Computed values

MnFeNi₄Cu₂N₂ in I4/mmm
functional: r²SCAN
remark: not the ground state
net magnetization: 0.73 Bohr magnetons per atom